* gaseous TiCl3(OAc)⁻, doublet, anion of: (acetato)trichlorotitanium: ωB97X-D3(BJ) smallest angle between Ti–Cl and Ti–O bonds at the same Ti atom 90 deg, widest Cl–Ti–O angle 151 deg, angle subtended at Ti by two O atoms 61 deg